At the DFT-PBEsol level, the Y_Ag defect in tetragonal silver gallium sulfide (1 in every 16 substituted) (remark: doubtful) shows a substitution energy of -0.67 eV. According to hybrid DFT (HSE06), the Ti_Ta defect in Pd9Ta2Zn [P4/mmm, #123] (1 in every 8 substituted) (remark: doubtful) has a density of states within about 0.4 eV of the Fermi level of 0.123 states/eV per atom. According to HSE12s, Au4Al3 [I4/mmm] has a density of states within about 0.4 eV of the Fermi level of 0.170 states/eV per atom. According to HISS, a (11-20) slab of rubidium hexafluorobismuthate [R-3, #148] (thickness t = 15.7 Å) has an ionization energy of 12.35 eV. According to hybrid DFT (HSE06), a (110) slab of CaLa2Mg [P4/mmm, #123] (thickness t = 11.3 Å) has a computed band gap of 0.00 eV. At the DFT (LDA) level, the (110) surface of Ca4AuSnN2 [Amm2] (5.7 Å film) shows an ionization energy of 2.22 eV. At the B3PW91 level, Al2BiP [I-42d, #122] shows a volume of 25.6 Å³/atom. According to hybrid DFT (HSE06), the (001) surface of CaCoF4 [I41/a] (8.2 Å film) has a surface energy of 0.48 J/m2.